Q: What does EAM (force field) give for W₂Ni (space group Fm3̄m, No. 225) (remark: without LO-TO splitting)?
A: The highest phonon wavenumber at q = 0 (without LO–TO splitting) is 250 cm-1.